DFT-HSE06 predicts that a La–H defect pair (La_Zr–H_i) in HfZrO4 (Pc, monoclinic) (polar orthorhombic phase, Hf and Zr in alternate (001) planes, charge +1, spin 1/2, about C1 symmetry, nucleus: La with 8 O at 2.30 to 2.91 Å and 1 H at 2.92 Å, part of the defect, 2.31 Å from the atom with the most spin) (remark: a lower, rearranged state exists; the isotropic part lacks core polarization) has a smallest-magnitude principal value of the ¹³⁹La hyperfine tensor of 78.8 MHz, a middle eigenvalue of the ¹³⁹La hyperfine interaction tensor (ordered by absolute value) of 79.5 MHz and a largest-magnitude principal value of the HFC tensor A(¹³⁹La) of 227 MHz.

DFT-r2SCAN predicts that an O atom (bonded to 2 In and 2 Ga; 3.32 Å from the defect) at an O vacancy (charge +2; the missing O was bonded to 2 In and 1 Ga; nearest metals Ga at 2.6 Å, In at 2.6 Å, In at 2.8 Å, In at 3.2 Å and In at 3.4 Å) in amorphous In-Ga oxide (In:Ga = 2:1) (remark: such values missed their lab check; a learned potential made the glass; includes a lasting rearrangement of the glass) has a C_Q(¹⁷O) of -2.18 MHz and an electric-field-gradient (EFG) asymmetry η of 0.44.

harmonic transition-state theory on r²SCAN+rVV10//rev-vdW-DF2 predicts that the elementary step Al(CH3CH(CH2)CH3)Cl* → Al(CH3CH(CH2)CH3)* + Cl* on Al-terminated D0_23 ZrAl3(110) (remark: the same calculation in rev-vdW-DF2 missed its lab check on barriers) has a decadic logarithm of the forward rate coefficient in s⁻¹ at 200 °C of 10.9, a decadic logarithm of the forward rate coefficient in s⁻¹ at 300 °C of 11.2, a decadic logarithm of the forward rate coefficient in s⁻¹ at 400 °C of 11.4 and a log₁₀(k_−1/s⁻¹), reverse step, per site with θ = 1 for each reacting adsorbate, T = 300 °C of 11.6.

BEEF-vdW on rev-vdW-DF2 geometries gives an ordered monolayer of the alkyne C8H6 (R-C≡CH → RCC* + ½ H2, R = phenyl) on clean Al(111) (areal density 3.63 nm⁻², 1-molecule supercell) (remark: not checked against measurements) a work function of the surface without the monolayer of 4.29 eV.

HSE06 ΔSCF on r²SCAN+rVV10 geometries gives an N atom (in NH; bonded to H, and to O of the surface; donating an H bond to O) of reacted atomic N (turned into NH (with H from the slab, on O)) on hydroxylated (0001) surface of α-Al2O3 with a bridging OH density of 15.3 nm⁻² (adsorbed at an areal density of 0.73/nm²) (remark: not checked against measurements; other products may be lower; less sure, as electrons probably drifted into a level that the hole pulls down; about the mean of a spin-split line) a N 1s XPS peak shift in binding energy, referenced to N with 3 bonded H neighbours in NH3 vapour of -1.57 eV.

transition-state theory on r²SCAN+rVV10 with RPBE's prefactor predicts that a single adatom of Zr at a step of type A (square microfacet) on Ni(111) (remark: this method missed its lab check on barriers; the prefactor is assumed, and may be tenfold off) has a step-down rate per path via exchange with a step-edge atom at 25 °C of 1.2e+08 s⁻¹, a step-down rate per path via exchange with a step-edge atom at 100 °C of 8.7e+08 s⁻¹, a step-down rate per path via exchange with a step-edge atom at 250 °C of 8.1e+09 s⁻¹ and a step-down rate per path via exchange with a step-edge atom at 400 °C of 2.8e+10 s⁻¹.

r²SCAN-D4/SMD//B3LYP-D4 gives the aqueous Cd(OH)(H2O)2-SH + H3PO4 reaction (Cd–S cleavage, CdS cluster model) (adduct-free direct pathway, 1 M etchant, 3 added explicit waters) (remark: this method missed its lab check; includes the metal's uptake of water; the metal may hold too few waters) a ΔG of the reactant complex vs. separated reactants (25 °C) of -54.4 kJ mol⁻¹, a Gibbs energy of the transition state relative to the separated reactants (2 Cd-O bonds form and Cd-S breaks, 25 °C) of -10.9 kJ/mol and a Gibbs energy ΔG of the post-reactive complex relative to the reactants at infinite separation (25 °C) of -14.9 kJ mol⁻¹.

r²SCAN on r²SCAN+rVV10 geometries gives a Cl atom (bonded to Ti of the surface) of the adsorbed product of the step SiCl3* → SiCl2* + Cl* (earlier: Si2Cl6 dissociates at its bond to SiCl3; SiCl3 = trichlorosilyl) on bare, unpassivated (100) TiN (adsorbed at an areal density of 0.86/nm²) (remark: the program warned about the relaxation's electronic state; the product may have lower forms) a net Bader charge of the chlorine atom in the ground state of -0.65 e, a net Bader charge of the core-ionized chlorine atom, core-hole charge included of 0.00 e and a ΔN_Bader of the adsorbate (core-hole state minus ground state, overestimates charge transfer) of 0.49.